Calculated properties

Calculations on YLuAt$_{6}$ (#38) with rev-vdW-DF2 (remark: doubtful: it includes the strain energy of another functional's geometry) yield a formation energy of -1.30 eV per atom.